Compound  Case  Method  Remark  Piezoelectric constant d33,f of a clamped film (along its normal) [pm/V]
polar orthorhombic (Pca21) Hf0.5Zr0.5O2 with Mg on 3.12% of the cation sites and compensating vacancies on 1.56% of the O sites  (111) film at +2% biaxial strain, one quasi-random Zr16Hf15MgO63 cell, single domain, axis 1 the long one and 3 along the polarization as counted from fluorite  DFT (LDA)  not checked against measurements  2.88
polar orthorhombic ZrO2 (space group Pca2₁)  film orientation (011), biaxial strain +1%, domain state: single, tensor axes: 1 = long axis, 3 = P direction from the fluorite reference  DFT (r2SCAN)  not checked against measurements  -2.58
zinc-doped Hf0.5Zr0.5O2 in the polar Pca2_1 phase, Zn on 3.12% of cation sites with compensating V_O on 1.56% of O sites  (001) film with εxx = εyy = +2% in the film plane, one quasirandom Zr16Hf15ZnO63 supercell, monodomain, index 1 for the long axis, index 3 for the polarization direction relative to fluorite  r2SCAN+rVV10  not checked against measurements  -5.53
gallium-doped Hf0.5Zr0.5O2 in the polar Pca2_1 phase, Ga on 6.25% of cation sites with compensating V_O on 1.56% of O sites  (001) film with εxx = εyy = 0% in the film plane, one quasirandom Hf15Zr15Ga2O63 supercell, monodomain, index 1 for the long axis, index 3 for the polarization direction relative to fluorite  DFT (r2SCAN)  not checked against measurements  -2.90
lanthanum-doped Hf0.5Zr0.5O2 in the polar Pca2_1 phase, La on 12.5% of cation sites with compensating V_O on 3.12% of O sites  (001) film with εxx = εyy = 0% in the film plane, one quasirandom Hf14Zr14La4O62 supercell, monodomain, index 1 for the long axis, index 3 for the polarization direction relative to fluorite  DFT (LDA)  not checked against measurements; the polar phase is strongly distorted  -1.86
P6_3mc AlN  (0001) film with εxx = εyy = +1% in the film plane, single domain  DFT (LDA)  not checked against measurements  5.43
wurtzite AlN doped with 33.3% Y on the cation sites  (0001) growth plane, +3% biaxial strain, one quasi-random Al32Y16N48 simulation cell, free of domain walls  DFT (LDA)  the same calculation in r2SCAN+rVV10 missed its lab check  14.75
polar orthorhombic Hf0.5Zr0.5O2 (space group 29) with a cation-site Ge fraction of 6.25%  (111) film with εxx = εyy = +1% in the film plane, one quasirandom Hf15Zr15Ge2O64 supercell, monodomain, index 1 for the long axis, index 3 for the polarization direction relative to fluorite  r2SCAN+rVV10  not checked against measurements  -2.72
strontium-doped ZrO2 in the polar Pca2_1 phase, Sr on 3.12% of cation sites with compensating V_O on 1.56% of O sites  (001) film with εxx = εyy = +2% in the film plane, one quasirandom Zr31SrO63 supercell, monodomain, index 1 for the long axis, index 3 for the polarization direction relative to fluorite  DFT (LDA)  not checked against measurements  -6.87
strontium-doped HfO2 in the polar Pca2_1 phase, Sr on 3.12% of cation sites with compensating V_O on 1.56% of O sites  (001) film with εxx = εyy = -3% in the film plane, one quasirandom Hf31SrO63 supercell, monodomain, index 1 for the long axis, index 3 for the polarization direction relative to fluorite  DFT (r2SCAN)  not checked against measurements; functionals disagree widely  -0.96
zinc-doped ZrO2 in the polar Pca2_1 phase, Zn on 3.12% of cation sites with compensating V_O on 1.56% of O sites  (111) film with εxx = εyy = +2% in the film plane, one quasirandom Zr31ZnO63 supercell, monodomain, index 1 for the long axis, index 3 for the polarization direction relative to fluorite  DFT-PBEsol  not checked against measurements  1.16
polar orthorhombic (Pca21) Hf0.5Zr0.5O2 with Ti on 12.5% of the cation sites  (001) film at 0% biaxial strain, one quasi-random Hf14Zr14Ti4O64 cell, single domain, axis 1 the long one and 3 along the polarization as counted from fluorite  DFT (r2SCAN)  not checked against measurements  -6.02
magnesium-doped HfO2 in the polar Pca2_1 phase, Mg on 3.12% of cation sites with compensating V_O on 1.56% of O sites  (001) film with εxx = εyy = 0% in the film plane, one quasirandom Hf31MgO63 supercell, monodomain, index 1 for the long axis, index 3 for the polarization direction relative to fluorite  DFT-PBEsol  not checked against measurements  -3.11
yttrium-doped ZrO2 in the polar Pca2_1 phase, Y on 6.25% of cation sites with compensating V_O on 1.56% of O sites  (111) film with εxx = εyy = +2% in the film plane, one quasirandom Zr30Y2O63 supercell, monodomain, index 1 for the long axis, index 3 for the polarization direction relative to fluorite  DFT (r2SCAN)  not checked against measurements  1.05
polar orthorhombic Hf0.5Zr0.5O2 (space group 29) with a cation-site Ti fraction of 6.25%  (001) film with εxx = εyy = -3% in the film plane, one quasirandom Hf15Zr15Ti2O64 supercell, monodomain, index 1 for the long axis, index 3 for the polarization direction relative to fluorite  DFT (r2SCAN)  not checked against measurements; functionals disagree widely  -0.60
polar orthorhombic (Pca21) ZrO2 with Ba on 6.25% of the cation sites and compensating vacancies on 3.12% of the O sites  (111) film at -2% biaxial strain, one quasi-random Zr30Ba2O62 cell, single domain, axis 1 the long one and 3 along the polarization as counted from fluorite  r2SCAN+rVV10  not checked against measurements  -13.08